Simulation summary

an optimally tuned hybrid (PBE-based, with a spin-orbit correction) run on B3AsP2 (space group P3m1) finished: theoretical smallest vertical gap minus fundamental gap at the optimally tuned hybrid level = 1.70 eV